{"formula": "Al1 S1 Zr3", "sg": "Cmcm, No. 63", "case": "neutral aluminum interstitial, supercell size: 30 atoms", "xc": "HSE06", "density of states within about 0.4 eV of the Fermi level [states/eV per atom]": 0.439}
{"formula": "tetragonal potassium tetrahydroborate", "xc": "LAK", "remark": "doubtful: it includes the strain energy of another functional's geometry", "energy of formation [eV per atom]": -0.49, "experimental value": "KBH4 (Fm-3m): formation enthalpy -227.4 kJ/mol (298 K)"}